Q: What does ωB97M-V/SMD//B3LYP-D4 give for the aqueous cleavage of the Si-O bond of Si(OH)3-OH by acid hydrolysis with H3O⁺ (4 further explicit waters, etchant at 1 mol/L, associative path) (remark: this method missed its lab check; in ωB97M-V/SMD it lies below a neighboring minimum, so is no barrier from that side; probably too high, as the hydronium must stay beside the bond)?
A: The Gibbs energy of the first transition state relative to the separated reactants (Si-O forms and H transfer, 25 °C) is 60.5 kJ/mol.

Task: estimate the PBE0-D3(BJ)/SMD//B3LYP-D4 result for the aqueous cleavage of the Sn-O bond of Sn(CH3)(OH)2-OSn(OH)2CH3 (a cluster model of a tin-oxo resist) by two HF (3 further explicit waters, etchant at 1 mol/L, its parts already together, a path on which the metal first binds the new group) (remark: this method missed its lab check; includes the metal's uptake of water; the metal may hold too few waters; forms with a further bridge, which can be much lower, were left out).
Answer: Gibbs energy of the first transition state relative to the separated reactants (Sn-F forms and H transfer, 25 °C) -6.0 kJ/mol, Gibbs energy of the first intermediate relative to the separated reactants (with the bond whole and a new group other than water on the metal, 25 °C) -43.3 kJ/mol, Gibbs energy of the second transition state relative to the separated reactants (Sn-F forms and H transfer, 25 °C) -28.8 kJ/mol, Gibbs energy of the second intermediate relative to the separated reactants (with the bond whole and a new group other than water on the metal, 25 °C) -64.7 kJ/mol and Gibbs energy of the third transition state relative to the separated reactants (Sn-O breaks, 25 °C) -35.1 kJ/mol

Q: What does ωB97M-V/SMD//B3LYP-D4 give for the aqueous reaction Zn(OH)(H2O)2-OZn(OH)(H2O)2 + HBr (Zn-O scission, cluster model of In, Ga, Zn or Sn oxide, e.g. IGZO, ITO) (3 more waters included explicitly, 1 mol dm⁻³ etchant with its components already associated, metal first takes up the new ligand) (remark: this method missed its lab check; includes the metal's uptake of water; the metal may hold too few waters; forms with a further bridge, which can be much lower, were left out)?
A: The Gibbs energy of the first transition state relative to the separated reactants (Zn-Br forms, 25 °C) is -57.4 kJ/mol.

Q: What does ωB97M-V/C-PCM//B3LYP-D4 give for the aqueous oxidation of the Ge-Ge bond of Ge(OGeH3)3-GeH3 (a cluster model of germanium under its native oxide) by H2O2 (3 extra explicit H2O, [etchant] = 1 M, multistep oxidation pathway) (remark: this method missed its lab check; in ωB97M-V/SMD it lies below a neighboring minimum, so is no barrier from that side)?
A: The Gibbs energy of the first transition state relative to the separated reactants (Ge-O forms and 2 H transfers, 25 °C) is 78.8 kJ/mol.